Simulation summary

tetragonal Co4 Cu1 V4 Zn3 in I4mm, #107 by SevenNet-0 (machine-learned potential) -> compression modulus 173 GPa